Holes in Cu3N (Pm-3m) was studied in HSE06 with spin–orbit coupling, where its Seebeck coefficient S at T = 600 K and doping concentration 1e+18 cm⁻³ equals 588 μV/K, its Seebeck coefficient S at T = 600 K and doping concentration 1e+19 cm⁻³ equals 401 μV/K, its Seebeck coefficient S at T = 600 K and doping concentration 1e+20 cm⁻³ equals 243 μV/K and its Seebeck coefficient S at T = 600 K and doping concentration 1e+21 cm⁻³ equals 106 μV/K. Within HSE06 with spin–orbit coupling, electrons in Sr2V2O7 (C2/m) is found to have a Seebeck coefficient S at T = 600 K and doping concentration 1e+18 cm⁻³ of -791 μV/K, a Seebeck coefficient S at T = 600 K and doping concentration 1e+19 cm⁻³ of -593 μV/K, a Seebeck coefficient S at T = 600 K and doping concentration 1e+20 cm⁻³ of -395 μV/K and a Seebeck coefficient S at T = 600 K and doping concentration 1e+21 cm⁻³ of -202 μV/K. Electrons in Nb9VO25 (I-4) was studied in HSE06 with spin–orbit coupling, where its Seebeck coefficient S at T = 600 K and doping concentration 1e+18 cm⁻³ equals -634 μV/K, its Seebeck coefficient S at T = 600 K and doping concentration 1e+19 cm⁻³ equals -435 μV/K, its Seebeck coefficient S at T = 600 K and doping concentration 1e+20 cm⁻³ equals -237 μV/K and its Seebeck coefficient S at T = 600 K and doping concentration 1e+21 cm⁻³ equals -64 μV/K. Within HSE06 with spin–orbit coupling, mobile electrons in Ga2SrB2O7 (Cmcm) is found to have a Seebeck coefficient S at T = 600 K and doping concentration 1e+18 cm⁻³ of -474 μV/K, a Seebeck coefficient S at T = 600 K and doping concentration 1e+19 cm⁻³ of -279 μV/K and a Seebeck coefficient S at T = 600 K and doping concentration 1e+20 cm⁻³ of -110 μV/K. Holes in C4H6ClLiN2 (Pca21) was studied in r2SCAN with spin–orbit coupling, where its Seebeck coefficient S at T = 600 K and doping concentration 1e+18 cm⁻³ equals 742 μV/K, its Seebeck coefficient S at T = 600 K and doping concentration 1e+19 cm⁻³ equals 544 μV/K, its Seebeck coefficient S at T = 600 K and doping concentration 1e+20 cm⁻³ equals 344 μV/K and its Seebeck coefficient S at T = 600 K and doping concentration 1e+21 cm⁻³ equals 135 μV/K. Holes in M-type LuTaO4 (C2/c) was studied in r2SCAN with spin–orbit coupling, where its Seebeck coefficient S at T = 600 K and doping concentration 1e+18 cm⁻³ equals 760 μV/K, its Seebeck coefficient S at T = 600 K and doping concentration 1e+19 cm⁻³ equals 562 μV/K, its Seebeck coefficient S at T = 600 K and doping concentration 1e+20 cm⁻³ equals 365 μV/K and its Seebeck coefficient S at T = 600 K and doping concentration 1e+21 cm⁻³ equals 184 μV/K. Within r2SCAN with spin–orbit coupling, mobile electrons in Pt2BaS4 (P21/m) is found to have a Seebeck coefficient S at T = 600 K and doping concentration 1e+18 cm⁻³ of -624 μV/K, a Seebeck coefficient S at T = 600 K and doping concentration 1e+19 cm⁻³ of -426 μV/K, a Seebeck coefficient S at T = 600 K and doping concentration 1e+20 cm⁻³ of -230 μV/K and a Seebeck coefficient S at T = 600 K and doping concentration 1e+21 cm⁻³ of -62 μV/K. Mobile electrons in CaBa2SeO6 (Fm-3m) was studied in HSE06 with spin–orbit coupling, where its Seebeck coefficient S at T = 600 K and doping concentration 1e+18 cm⁻³ equals -498 μV/K, its Seebeck coefficient S at T = 600 K and doping concentration 1e+19 cm⁻³ equals -302 μV/K, its Seebeck coefficient S at T = 600 K and doping concentration 1e+20 cm⁻³ equals -129 μV/K and its Seebeck coefficient S at T = 600 K and doping concentration 1e+21 cm⁻³ equals -69 μV/K. Within r2SCAN with spin–orbit coupling, mobile electrons in InCuGeSe4 (I-4) is found to have a Seebeck coefficient S at T = 600 K and doping concentration 1e+18 cm⁻³ of -367 μV/K, a Seebeck coefficient S at T = 600 K and doping concentration 1e+19 cm⁻³ of -187 μV/K, a Seebeck coefficient S at T = 600 K and doping concentration 1e+20 cm⁻³ of -100 μV/K and a Seebeck coefficient S at T = 600 K and doping concentration 1e+21 cm⁻³ of -73 μV/K. Within HSE06 with spin–orbit coupling, electrons in BaSrZnP2 (Cmc21) is found to have a Seebeck coefficient S at T = 600 K and doping concentration 1e+18 cm⁻³ of -493 μV/K, a Seebeck coefficient S at T = 600 K and doping concentration 1e+19 cm⁻³ of -298 μV/K and a Seebeck coefficient S at T = 600 K and doping concentration 1e+20 cm⁻³ of -129 μV/K. Within r2SCAN with spin–orbit coupling, hole-type charge carriers in double perovskite La2LiSbO6 is found to have a Seebeck coefficient S at T = 600 K and doping concentration 1e+18 cm⁻³ of 822 μV/K, a Seebeck coefficient S at T = 600 K and doping concentration 1e+19 cm⁻³ of 623 μV/K, a Seebeck coefficient S at T = 600 K and doping concentration 1e+20 cm⁻³ of 425 μV/K and a Seebeck coefficient S at T = 600 K and doping concentration 1e+21 cm⁻³ of 227 μV/K. Within HSE06 with spin–orbit coupling, hole-type charge carriers in α-SrCN2 is found to have a Seebeck coefficient S at T = 600 K and doping concentration 1e+18 cm⁻³ of 730 μV/K, a Seebeck coefficient S at T = 600 K and doping concentration 1e+19 cm⁻³ of 532 μV/K, a Seebeck coefficient S at T = 600 K and doping concentration 1e+20 cm⁻³ of 338 μV/K and a Seebeck coefficient S at T = 600 K and doping concentration 1e+21 cm⁻³ of 176 μV/K.